In4GaAsSb4 (R-3m, no. 166) (pressure: 2 GPa) was studied in LDA (remark: doubtful), where its density of states within about 0.2 eV of the Fermi level equals 0.555 states/eV per atom.
Within PBEsol, HfZrS4 (R-3m, no. 166) (pressure: 6 GPa) is found to have a density of states within about 0.2 eV of the Fermi level of 0.251 states/eV per atom.
LuAuGe (P6_3mc, no. 186) (+1.5% [11-20] uniaxial strain, lateral dimensions fixed) was studied in PBE (remark: doubtful), where its density of states within about 0.2 eV of the Fermi level equals 0.153 states/eV per atom.
Within LAK, SrMnO3 (Pm-3m) (remark: not the ground state; doubtful) is found to have a density of states within about 0.2 eV of the Fermi level of 0.104 states/eV per atom and a spin polarisation near the Fermi level of -37.73 %.
Ag4PdCuSn2 (Pm, no. 6) ((001) plane strained biaxially by -0.75%) was studied in vdW-DF-C09, where its density of states within about 0.2 eV of the Fermi level equals 0.297 states/eV per atom.
RuTi (Pm-3m) (on the lattice of RuAl) was studied in PBEsol+SOC, where its density of states within about 0.2 eV of the Fermi level equals 0.251 states/eV per atom and its mean Fermi velocity equals 7.886 10⁵ m/s.
Within PBEsol, Ta2MoC3 (P-3m1, no. 164) is found to have a density of states within about 0.2 eV of the Fermi level of 0.412 states/eV per atom.
Si3GeGa2 (F222, no. 22) was studied in PBE, where its density of states within about 0.2 eV of the Fermi level equals 0.376 states/eV per atom.
Within PBE, VTiSi2 (Pmmm, no. 47) is found to have a density of states within about 0.2 eV of the Fermi level of 0.709 states/eV per atom.
Co3PdSi4 (R3, no. 146) was studied in PBEsol, where its density of states within about 0.2 eV of the Fermi level equals 0.420 states/eV per atom.
WRuO4 (Cmmm) (-3% biaxial strain in the (010) plane, other dimensions held) was studied in r²SCAN, where its density of states within about 0.2 eV of the Fermi level equals 0.384 states/eV per atom.
Mg2FeVO6 (P4/mmm, no. 123) was studied in PBE, where its density of states within about 0.2 eV of the Fermi level equals 0.270 states/eV per atom, its spin polarisation near the Fermi level equals -55.61 % and its largest spin moment on one atom equals 2.221 μB.
Within PBEsol, TiWNi2Si4 (P2/m, no. 10) is found to have a density of states within about 0.2 eV of the Fermi level of 0.465 states/eV per atom.
Within PBEsol, KLaHfBiO6 (F-43m) (on the lattice of KLaHfFeO6) (remark: doubtful) is found to have a density of states within about 0.2 eV of the Fermi level of 0.476 states/eV per atom.
CoPtGeSi (Pmn2_1, no. 31) was studied in TPSS, where its density of states within about 0.2 eV of the Fermi level equals 0.198 states/eV per atom.
NbNi3 (Pmmn) (-3% biaxial strain in the (001) plane) was studied in r²SCAN, where its density of states within about 0.2 eV of the Fermi level equals 0.570 states/eV per atom, its energy relative to the unstrained cell equals 28.13 meV/atom and its mean in-plane stress, positive in tension equals -12.44 GPa.